DFT results

crystal, symmetry, case, theory, remark, energy of formation [eV per atom], observed
CO2, P42/mnm, -, HSE, doubtful: it includes the strain energy of another functional's geometry, -1.33, -
Fe3Al4, I4/mmm, -, SOGGA, -, -0.29, -
FrCu3S2, P-3m1, -, vdW-DF2, doubtful: it relaxed to a cell whose proportions differ from the given one's by over 8%, -0.72, -
PbSiP2, I-42d, -, r²SCAN, -, -0.07, -
Fe5Ge3, I4/mcm, -, GGA-PBEsol, -, -0.11, -
Sr2S3, P-1, -, r²SCAN, -, -1.84, -
Lu4ZrSn3O14, R-3m, -, MACE-MPA-0 (machine-learned potential), -, -2.96, -
ZnBiP, P3m1, -, GGA-PBEsol, -, 0.08, -
BaSrScNbO6, R3, -, r²SCAN, -, -3.46, -
BaTiO3, I4/m, -, SevenNet-0 (machine-learned potential), -, -3.03, "BaTiO3 (P4mm): formation enthalpy = -1647 kJ/mol, or -3.414 eV/atom (298 K)"
FeTi2Si2, Immm, -, r2SCAN+rVV10, doubtful: it includes the strain energy of another functional's geometry, -0.63, -
Zr3Ti3Ir2, R32, -, HSE, -, -0.51, -
TaW2Ag, Fm-3m, -, PET-MAD-S 1.6 (machine-learned potential), -, 0.72, -
spinel MgIn2Se4, -, -, mBEEF, doubtful: it includes the strain energy of another functional's geometry, -0.77, -
Li2PbPH, Cmcm, -, GGA-PBEsol, -, -0.24, -
Cr2NiAg, P4/mmm, -, r²SCAN, -, 0.32, -
MnPt6Zn, P4/mmm, -, DFT-LDA, doubtful: it includes the strain energy of another functional's geometry, -0.26, -
C20H14N2O2, P-1, -, HSE06+D3(BJ), doubtful: it includes the strain energy of another functional's geometry, -0.09, -
Al2Ga2BP5, R3m, R3m atomic arrangement with 0% mixed pairs, HSE, -, -0.42, -
ScZnIn2, P4/mmm, -, BLYP, doubtful: it includes the strain energy of another functional's geometry, -0.21, -
Au2Ag3NiIn2, Amm2, -, MACE-MPA-0 (machine-learned potential), -, -0.05, -
RbAuH2S2, Pm, -, GGA-PBEsol, -, -0.36, -
Ba2Rh2Zn, Immm, -, r²SCAN, -, -0.32, -
W2Ru5Cu, Amm2, -, HSE, -, 0.00, -
Li2CaAg2P2, R-3m, -, HSE, doubtful: it includes the strain energy of another functional's geometry, -0.67, -
NpS, Pm-3m, -, r²SCAN, -, -1.66, -
Mn4AgC2As, P-6m2, -, HSE, doubtful, 0.26, -
Sn2GeTe6, R-3, -, r2SCAN+rVV10, -, -0.07, -
Sn3SeTe2, P-3m1, -, BLYP, -, -0.35, -
Zr4RuCo, I422, -, WC, doubtful: it includes the strain energy of another functional's geometry, -0.32, -
Ba3PbSn2O9, P-3m1, -, r²SCAN, -, -2.31, -
MgHfNi4, F-43m, -, revTPSS, -, -0.39, -